Calculated properties

tetragonal CaRh2GaSi (I4mm)
functional: DFT-HSE06
remark: without LO-TO splitting
highest phonon wavenumber at q = 0 (without LO–TO splitting): 374 cm^-1

rhombohedral ordered Mg0.2Zn0.8Se0.6Te0.4 (R3m), +2% biaxial strain parallel to (0001), zero out-of-plane strain
functional: DFT-HSE06
remark: without LO-TO splitting
highest phonon wavenumber at q = 0 (without LO–TO splitting): 296 cm^-1

cubic TaTiFe4 (F-43m)
functional: DFT-r2SCAN
remark: doubtful
mass per unit volume: 9.435 g/cc
mean nearest-neighbour (NN) spacing: 2.552 Å
a-axis lattice constant: 6.828 Å
mean distance d_avg of the 16 nearest atoms from the Ta site: 2.862 Å

tetragonal NbNi2Mg (P4/mmm)
functional: DFT-PBEsol
C13: 74.27 GPa
C33: 167.5 GPa
C44: 47.66 GPa
free-carrier plasma energy averaged over all directions: 4.359 eV
Drude ħω_p (ab-plane component): 4.512 eV
ħω_p,c: 4.036 eV

triclinic NaSr2InI4Br2 (P1)
functional: MACE-MPA-0 (machine-learned potential)
transverse acoustic velocity vT in polycrystalline form: 1.130 km/s
Debye characteristic temperature from elastic data: 107.5 K

orthorhombic KInS (Cmcm)
functional: DFT-PBEsol
remark: without LO-TO splitting
highest phonon wavenumber at q = 0 (without LO–TO splitting): 265 cm^-1

tetragonal K2NaSbO4 (I-4)
functional: DFT-PBEsol
remark: without LO-TO splitting
highest phonon wavenumber at q = 0 (without LO–TO splitting): 698 cm^-1

SrFe2F6 (P-31m)
functional: DFT-r2SCAN
electronic density of states near the Fermi level (within about 0.2 eV): 0.835 states/eV per atom
degree of spin polarisation around EF: -100 %
maximum local spin moment: 3.617 μ_B

tetragonal VMnAl (I4mm)
functional: WC
electronic density of states near the Fermi level (within about 0.2 eV): 0.945 states/eV per atom
average Fermi velocity: 2.243 10⁵ m/s

phenacite-type germanium nitride, -3% biaxial strain parallel to (10-10), zero out-of-plane strain
functional: evGW0@r2SCAN
calculated energy band gap: 4.85 eV

tetragonal SrCaZn (P4/nmm)
functional: HSEsol
electronic density of states near the Fermi level (within about 0.2 eV): 0.883 states/eV per atom

orthorhombic ordered Ga0.4Al0.6P0.8As0.2 (Imm2), +2.4% (010) biaxial strain
functional: r2SCAN+D4
strain energy: 13.73 meV per atom
average in-plane normal stress (+ tensile, − compressive): 4.321 GPa